Calculated properties

formula  space group  system  theory  remark  result  expt.
Rb2Pb2Te3  C2/c, No. 15  -  r2SCAN+rVV10  -  crystal elongation from the Wulff construction 1.04; Wulff shape flatness 1.04; largest {hkl} Wulff area fraction 20 %; surface energy weighted by Wulff facet area fractions 0.28 J m⁻²; formation energy at a particle size of 5 nm -0.714 eV per atom; sphericity of the equilibrium crystal shape 0.947  -
α-CuInSe2  -  -  HSE06  -  calculated lowest direct bandgap 0.78 eV; calculated E_gap with SO coupling 0.69 eV  band gap 1.04 eV (298 K), band gap 1.04 eV (chalcopyrite, 300 K)
Ti8N5  P-4m2, No. 115  (112) facet, slab: large  r2SCAN  -  ΔE_CO* (r2SCAN) -4.086 eV  -
Cs6K3AlSb4  P63/mmc  (10-13) surface  r2SCAN+rVV10  perhaps lowered by a distortion  γ_surf 0.34 J m⁻²  -
Cs4Au  Cmmm, No. 65  (201) facet  r2SCAN+rVV10  -  work function Φ 1.97 eV  -
ScTaN2  R-3m, No. 166  -  r2SCAN  -  heat of formation -1.72 eV per atom  -
Ba4GaO  P21/m, No. 11  -  r2SCAN  the magnetic order is undecided  net magnetic moment μ 0.00 μB per atom  -
CdSiAsP  Cc, No. 9  -  HSE06  -  calculated lowest direct bandgap 1.79 eV; calculated E_gap with SO coupling 1.77 eV  -
ordered Zr0.125Ti0.875N  Fm-3m, No. 225  (100) facet  r2SCAN  -  γ_surf 1.46 J m⁻²  -
ZnAl2GeN4  Pmn21  neutral N vacancy, N-rich  r2SCAN  -  ΔEf 4.79 eV  -
Zr23S32  P1  -  r2SCAN  -  volume per atom 20.3 Å^3/atom  -
CuMnGaS3  Cm, No. 8  (010) facet  r2SCAN+rVV10  -  semilocal EA 4.05 eV; ionisation potential from a semi-local functional 5.29 eV  -
ordered Mg0.5Hg0.5SnP2  I-4, No. 82  interstitial H atom  the study of a defect in DD-RSH-CAM (with r2SCAN+rVV10's lattice and size correction)  -  formation energy of interstitial H⁺ with the Fermi level at the valence band maximum (DD-RSH-CAM, H2 gas reference) 0.28 eV  -
HfPtZn2  Cmcm, No. 63  (001) facet  r2SCAN  -  r2SCAN-calculated energy of nondissociative adsorption of CH4 -0.20 eV  -
Tl6MgCl8  Fm-3m, No. 225  -  HSEsol  -  calculated E_gap 3.23 eV  -
TlBiTe2  R-3m, No. 166  -  HSE06+D3  -  calculated lowest direct bandgap 0.52 eV; calculated E_gap with SO coupling 0.00 eV; theoretical density 8.44 g/cc; formation energy ΔEcp relative to the most competing phases -27 meV/atom  density 8.06 g/cm³